Computed values

TaZrTe4 (space group P2/m)
functional: r2SCAN+rVV10
density of states N(E) averaged over approximately E_F ± 0.4 eV: 0.461 states/eV per atom